First-principles data

| Crystal | Symmetry | System | Functional | Remark | ¹⁷⁷Hf principal hyperfine coupling constant (smallest in magnitude) [MHz] | ¹⁷⁷Hf principal hyperfine coupling constant (middle by magnitude) [MHz] | ¹⁷⁷Hf principal hyperfine coupling constant (largest in magnitude) [MHz] |
|---|---|---|---|---|---|---|---|
| orthorhombic hafnium(IV) oxide (HfO2) | Pca2_1 | Ti atom occupying a Hf lattice site, charge -1, spin 1/2, about C1 symmetry, nucleus: Hf with 7 O at 2.05 to 2.27 Å, 3.54 Å from the atom with the most spin | DFT-HSE06 | hardly checked against measurements for such a metal; the electron may be partly the host's own; the isotropic part lacks core polarization | 4.43 | 4.64 | 5.15 |